* gas-phase dissociative ionization e⁻ + Hdmae → dmae + H⁺ + 2 e⁻, parent molecule: 2-dimethylaminoethanol, dmae: 2-dimethylaminoethoxyl radical: ωB97M-V//ωB97X-D3(BJ) thermochemical threshold energy at 0 K 17.86 eV
* the aqueous equilibrium [HfCl(OH)(H2O)6]²⁺ + Cl⁻ + H⁺ ⇌ [HfCl2(H2O)5]²⁺ + 2 H2O: PBE0-D3(BJ)/SMD//B3LYP-D4 with 12 explicit outer waters (remark: not checked against measurements, and ωB97M-V/SMD's mean absolute error on binding constants is 1.8 log units) log10 of the equilibrium constant at 25 °C 1.0
* gas-phase dissociation WO(OMe) → W(OMe) + O: r²SCAN-D4//ωB97X-D3(BJ) (remark: not checked against measurements; a ground state's spin is unsure) bond dissociation energy at 0 K 8.15 eV
* rearranged form of fluorinated β-Ga2O3(010), with terminal F and bridging F, after replacing 4.4 O per nm² by 2 F each, reaction O(surface) + 2 HF(g) → 2 F(surface) + H2O(g), surface unit cell of 1.37 nm²: RPBE//r²SCAN+rVV10 (remark: not checked against measurements; a rebuilt layer, which a real surface needn't reach) mean reaction energy (from zero up to this coverage) -0.66 eV, mean reaction energy (from 2.9 per nm² up to this coverage) -0.59 eV
* aqueous cleavage of the Si-O bond of Si(OSi(OH)3)(OH)2-OSi(OH)3 (a cluster model of SiO2) by H3PO4, 1 M etchant, 3 more waters treated explicitly, associative channel: r²SCAN-D4/SMD//B3LYP-D4 (remark: this method missed its lab check) Gibbs energy of the reactant complex relative to the separated reactants (25 °C) -3.3 kJ/mol, Gibbs energy of the first transition state relative to the separated reactants (Si-O forms, 25 °C) 54.4 kJ/mol, Gibbs energy of the intermediate relative to the separated reactants (adduct, 25 °C) 46.4 kJ/mol, Gibbs energy of the second transition state relative to the separated reactants (Si-O breaks and H transfer, 25 °C) 52.6 kJ/mol, Gibbs energy of the product complex relative to the separated reactants (25 °C) 7.9 kJ/mol
* an O vacancy near the interface of amorphous Al2O3 on ZnO(11-20), 3.8 Å into the ZnO from interface 1, total charge +1, reaction: H in the O vacancy → the vacancy + H on a nearby anion: r²SCAN + transition-state theory with a kT/h prefactor (remark: one path at one site in one model; not checked against measurements) log10 of the zero-point-corrected forward rate per second (at 125 °C) -11.4, log10 of the zero-point-corrected forward rate per second (at 400 °C) -1.2
* a-InGaZnO (In:Ga:Zn = 2:1:1), O atom (bonded to 1 In, 1 Ga and 1 Zn at 1.81 to 2.05 Å), defect-free, melt-quenched sample 1: LAK on r²SCAN geometries (remark: such values missed their lab check; a learned potential made the glass) quadrupole coupling C_Q of ¹⁷O 5.06 MHz
* alpha-Al$_2$O$_3$ (No. 167), rhodium-for-aluminum substitution (RhAl): DD-RSH-CAM (remark: less sure for a partly filled d or f shell; the carriers may be the host's own; a charge may not be stable; the host's gap may be too wide) transition level above valence band (+2/+1) 1.10 eV, transition level below conduction band (+2/+1) 8.88 eV